compound & symmetry & system & method & remark & result \\
\hline
HfZrO4 & Pc & W on Hf's site next to Y on Zr's site, an ordered alloy, in its lowest form at each charge & DD-r2SCAN & not checked against measurements & charge-state transition level (0/+1) referenced to the VBM 3.46 eV; pressure coefficient of ε(+1/0) − EV 0 meV/GPa; pressure coefficient of EC − ε(+1/0) 13 meV/GPa \\
aluminum nitride (AlN) & - & Re atom occupying an Al lattice site, total spin moment of 5 μB in the -1 charge state and 4 μB in the -2 charge state, with a metastable structure in the -2 charge state & HSE & - & charge-state transition level (−2/−1) referenced to the VBM 5.14 eV; charge-state transition level (−2/−1) under the CBM 0.46 eV \\